ordered MoS₀.₅SeTe₀.₅ (space group P-6m2, No. 187) | MACE-MPA-0+D3(BJ) (machine-learned potential) | formation energy -0.63 eV/atom
(11-20) In₅N₂PAs₂ surface (space group R3m, No. 160), d_slab = 7.9 Å | BEEF-vdW | ionization potential 5.32 eV
inverse Heusler Fe₂CoGe, Mo_Ge, x_Mo = 12.5% | r2SCAN meta-GGA | density of states within about 0.4 eV of the Fermi level 0.575 states/eV per atom | spin polarisation near the Fermi level -32.71 % | net spin moment of the cell 46.66 μB | largest spin moment on one atom 2.951 μB
Sr₃TiFe₂O₉ (space group P-3m1, No. 164), V_Sr× (site 1 of 2), 45-site supercell, all Δμ = 0 relative to the elemental phases | r2SCAN+rVV10 (remark: doubtful: it includes the strain energy of another functional's geometry) | formation energy 9.25 eV
Mn2GaGe (space group I4mm), (110) surface, 3.8 Å film | HSE03 | work function 4.55 eV
ordered Hf₀.₈₇₅Ti₀.₁₂₅C (space group C2/m, No. 12), Ti_Hf× (site 1 of 4), 32-site supercell, all Δμ = 0 relative to the elemental phases | DFT-LDA (remark: doubtful: it includes the strain energy of another functional's geometry) | formation energy 0.77 eV
LiC2HO2 (space group P-1), N substituting for O (site 2 of 2), 1 in 16 | HSE06 hybrid DFT (remark: doubtful: the cell isn't fully relaxed) | substitution energy 4.40 eV
(1 0 0) Sc₂PdCu₂ surface (space group P4/mbm, No. 127), d_slab = 13.7 Å | PET-OMat-S (machine-learned potential) | surface energy 1.20 J/m2
Ti3WSi8 (space group C222), Al substituting for Si (next to 9 Si, 4 Ti and 1 W), 1 in 16 | SOGGA (remark: doubtful: it includes the strain energy of another functional's geometry) | substitution energy 0.45 eV
(0 0 1) Ti₂NbCN₂ surface (space group I4/mmm, No. 139), d_slab = 12.8 Å | r2SCAN meta-GGA | surface energy 1.42 J/m2
famatinite Cu3SbS4 (space group I-42m), Sn substituting for Cu (site 2 of 2), 1 in 12 | r2SCAN+rVV10+SOC | density of states within about 0.4 eV of the Fermi level 0.380 states/eV per atom
Sb4STe5 (space group C2/m), sheet, 2 layers | r2SCAN+D3(BJ) | calculated band gap 0.56 eV
silver indium telluride (AgInTe₂) (space group Pna2₁, No. 33), Cd_In, 1 of 8 replaced | r2SCAN meta-GGA | calculated widest gap near the Fermi level 0.653 eV | calculated gap between filled and empty levels 0.000 eV [experiment: undoped AgInTe2 (chalcopyrite, I-42d): band gap 0.95 eV (thermal gap at 0 K)]
RbNaCdO2 (space group C2/c), (001) surface, 7.2 Å film | HSE12s (remark: doubtful: it includes the strain energy of another functional's geometry) | surface energy 0.50 J/m2
Fe₃Co₄Ge₂ (space group P-3m1, No. 164) | DFT (PBEsol) | formation energy -0.17 eV/atom
(1 0 1) YCoSb₂ surface (space group P4/nmm, No. 129), d_slab = 7.8 Å | optB88-vdW (remark: doubtful: it includes the strain energy of another functional's geometry) | surface energy 0.97 J/m2